Computed values

GeS3SeSi [#1] by PBEsol → average electron effective mass 0.70 m₀
C4HfSi3 [#115] by MACE-MPA-0 (machine-learned potential) → average volume per atom 11.8 Å^3/atom
CoRu [#166], with the lattice vectors of RuIr by optB88-vdW → magnetic moment 0.78 μB/atom
S3TeW2 [#44] by PBE+D3(BJ) → lattice parameter a 3.234 Å, lattice parameter b 25.82 Å, c lattice constant 5.560 Å, crystal density 8.460 g/cm³, mean nearest-neighbour distance 2.458 Å, min. Te–1NN distance 2.705 Å
AlInO3 [#8], -1.5% axial strain in the [001] direction by PBE (remark: doubtful) → orientationally averaged effective hole mass (harmonic average) 4.309 m₀
O8SiSnZn4 [#82] by PBEsol → average volume per atom 12.3 Å^3/atom
AuIn3 [#71] by r2SCAN+rVV10 → electronic density of states near the Fermi level (within about 0.2 eV) 0.370 states/eV per atom
C [Fd-3m], -2% uniaxial strain along [001] by LDA → wavenumber of the lowest-lying optical phonon at the Brillouin zone centre (negative if imaginary) 1340 cm⁻¹
AlN4Sc3 [#47] by r2SCAN → average volume per atom 10.7 Å^3/atom
C2CoN2S2, free-standing 2D crystal, uniaxial strain of +3% in the sheet plane, transverse to the shortest primitive vector by PBEsol → workfunction 4.93 eV
CoFe3 [#123], +0.75% (001) biaxial strain by PBEsol → electronic density of states near the Fermi level (within about 0.2 eV) 0.639 states/eV per atom, mean Fermi velocity ⟨v_F⟩ 3.235 10⁵ m/s, spin polarization ratio near the Fermi energy -3.40 %, maximum spin magnetic moment on a single atom 2.537 Bohr magnetons, strain energy E_s 0.916 meV/atom, average in-plane stress (σ_xx + σ_yy)/2 (tensile > 0) 1.921 GPa
face-centered cubic Ti by RPBE → electronic density of states near the Fermi level (within about 0.2 eV) 1.764 states/eV per atom, mean Fermi velocity ⟨v_F⟩ 3.248 10⁵ m/s, G_VRH 36.89 GPa, E_VRH 98.93 GPa, elastic stiffness c11 127.1 GPa, elastic stiffness c12 91.84 GPa [experiment: Ti (P63/mmc): Young's modulus 120 GPa (polycrystal, 99.4 wt.% purity); Ti (α, P63/mmc): shear modulus 45.6 GPa]
CdCl6Mg2 [#12] by HSE06@PBE → computed direct gap E_g,dir 5.510 eV
VSi5C6 [P3m1], spins ferromagnetic by PBE → magnetic moment 0.05 μB/atom
BiNaO6Ti2 [#146] by PBE (remark: without LO-TO splitting) → highest-frequency Γ mode without LO–TO splitting 775 cm⁻¹
CuMnO4Ti [#74] by PBE+U → maximum spin magnetic moment on a single atom 4.080 Bohr magnetons